Simulation summary

compound & symmetry & system & method & remark & result \\
\hline
triclinic Au1 Ca1 F5 & P$\bar{1}$ & +1% (001) biaxial strain, out-of-plane dimension fixed & r2SCAN & - & lowest Γ-point phonon frequency excluding acoustic modes (imaginary reported as negative) 73.81 cm-1; average electronic part of the relative permittivity 2.245; mean long-wavelength refractive index 1.498 \\
monoclinic Au2 S3 Te1 & Cc & - & r2SCAN & - & volume 26 Å3/atom \\
monoclinic Se3 Te1 W2 & Cm & - & HSE06+D3(BJ) & - & volume 20 Å3/atom \\
rhombohedral Br6 Sn1 Zr1 & R$\bar{3}$ & - & PBEsol & - & lowest Γ-point phonon frequency excluding acoustic modes (imaginary reported as negative) 37.04 cm-1; average electronic part of the relative permittivity 6.209; mean long-wavelength refractive index 2.492 \\
monoclinic As2 Lu6 P1 Sb3 & C2/m & in the La$_{6}$As$_{2}$PSb$_{3}$ lattice & MACE-MPA-0 (machine-learned potential) & - & lowest Γ-point phonon frequency excluding acoustic modes (imaginary reported as negative) 41.16 cm-1 \\
orthorhombic C4 V1 W3 & Pmm2 & - & PBEsol+DMFT & - & maximum PM-phase persistent d-shell moment 0.155 μ_B; largest instantaneous d-shell magnetic moment 1.744 μ_B; m*/m$_{band}$ 1.082 \\
tetragonal Br1 Cl5 Cs2 Li4 & I$\bar{4}$2m & - & r2SCAN & doubtful & m$_{h}$* (harmonic average over directions) 2.409 m_0 \\
Sb2Ti4O11 & C2/m & - & r2SCAN & - & heat of formation -2.7 eV/atom \\